DFT results

thorium silicate in I41/a; PBE0; magnetic moment 0.00 μB per atom
BiPtSe in P213; r²SCAN; magnetic moment 0.00 μB per atom
Sr3Pd5Zn4 in C2/m; r²SCAN; magnetic moment 0.00 μB per atom
double perovskite La2FeIrO6; r²SCAN+U; magnetic moment 0.00 μB per atom
Sc4Rh7P6 in Im-3m; PBE; magnetic moment 0.00 μB per atom
Ti2CAs in P63/mmc; r²SCAN; magnetic moment 0.00 μB per atom
NaVS2 in Cm; r²SCAN+rVV10; magnetic moment 0.50 μB per atom
RbGeF3 in R3c; r²SCAN; magnetic moment 0.00 μB per atom
Cs2PbCl4 in I4/mmm; HSEsol; magnetic moment 0.00 μB per atom
LiMoCl4 in P2/c; r²SCAN+rVV10; magnetic moment 0.00 μB per atom
NiRu3Os2Ir2 in Cmmm; PBE; magnetic moment 0.00 μB per atom
ErPdSb in P63mc; r²SCAN+rVV10 (remark: 4f moments left out); magnetic moment 0.00 μB per atom